crystal; symmetry; method; calculated least direct gap [eV]
MgTiN2; R-3m; HSE06; 2.56